Calculated properties

Formula  System  Functional  Cleavage energy [J/m²]
6R-TaS$_2$  sheet, number of layers: 4  PBE+D3(BJ)  0.66